## InGa5S6 (P3m1), Ge substituting for In, 1 in 4
LDA results
remark: doubtful: it includes the strain energy of another functional's geometry
substitution energy: 1.37 eV

## trigonal Al6ZnAg3 (10-10) surface (P-3m1), 7.6 Å slab
PBEsol results
density of states within about 0.2 eV of the Fermi level: 0.259 states/eV per atom

## LaYBi (I4/mmm)
vdW-DF-cx results
density of states within about 0.2 eV of the Fermi level: 1.058 states/eV per atom

## tetragonal ReCs2FBr5 (100) surface (I4mm), 3.7 Å slab
r2SCAN+D3(BJ) results
remark: not the ground state
electron affinity: 3.82 eV